Simulation summary

HSE06 on r2SCAN geometries predicts that an In atom (bonded to 4 O at 2.01 to 2.10 Å) in low-density a-InGaZnO4 (ρ = 4.75 g/cm³) (defect-free, quenched sample 2) (remark: such values missed their lab check, which had only other elements; a learned potential made the glass) has a quadrupole coupling C_Q of ¹¹⁵In of -121 MHz.